Calculated properties

Compound  Space group  Case  Functional  Remark  Calculated E_g [eV]  lab value
BiCaCu  P4/nmm, no. 129  -  DFT-LDA  -  0.00  -
NbTaV₅  P1̄, no. 2  at 5 gigapascals  HSE  -  0.00  -
HgKRbSb  F4̄3m, no. 216  -  LAK  -  0.00  -
In2Sn2O5  P-3m1  -  r2SCANh  -  0.72  -
MoS₄Sn  -  two-dimensional crystal, under an in-plane biaxial strain of +0.8%  optPBE-vdW  doubtful: the gap is so narrow that the bands may be crossed or inverted  0.14  -
B₂CdF₂O₃  P31m, no. 157  -  SCAN  -  3.49  -
TeO2  Ima2  +4.5% shear strain between [001] and [100]  HSE  -  3.92  unstrained TeO2 (amorphous): optical gap 3.79 eV (bulk glass)
La₇O₁₂Y  Pm, no. 6  at 6 gigapascals  HSE  -  3.65  -
NiO₂Zn  R3m, no. 160  ↑↑ spin arrangement  DFT-LDA  -  0.00  -
CsRbSrH4  Cmcm  on the lattice of CsRbCaH4  r2SCAN0  -  4.81  -
Fe3GeTe2  P63/mmc  -  HSE  -  0.00  -
GaIn₃N₂Sb₂  Pm, no. 6  [001] axis strained uniaxially by -1.2%  GGA-PBEsol  -  0.00  -
C10H10FeN4O10  P-1  at 4.5 GPa  HSE  -  2.01  -
B2CSe  I-42d  -  MS2  -  1.20  -
Ga₂OS₅Si₂  Cm, no. 8  -  r²SCAN  -  1.46  -
HfO₆Y₂Zn  C2/m, no. 12  -  r²SCAN  -  4.21  -